First-principles data

Q: What does DFT (r2SCAN) give for an O vacancy holding one H (charge 0; as H on metal; the missing O was bonded to 3 In and 1 Zn; nearest metals In at 2.1 Å, Zn at 2.3 Å, In at 2.5 Å, In at 2.8 Å and Ga at 3.0 Å) in a-InGaZnO4 (remark: not checked against measurements; a learned potential made the glass; this form is never the stable one in HSE06)?
A: The standard deviation of the complete electron paramagnetic resonance line shape from hyperfine coupling to indium, gallium and hydrogen nuclei is 669.2 mT, the root-mean-square width of the entire electron spin resonance spectrum arising from indium, gallium and hydrogen hyperfine interactions (neglecting the nucleus that broadens it most) is 16.2 mT and the unpaired-spin participation ratio relative to the cell size (about 170 atoms) is 0.031.